Computed values

## Cu₂LuO₄ (I4₁/a)
vdW-DF2 results
near-Fermi-level density of states (DOS, window half-width ≈ 0.4 eV): 0.477 states/eV per atom
maximum local spin moment: 0.000 μB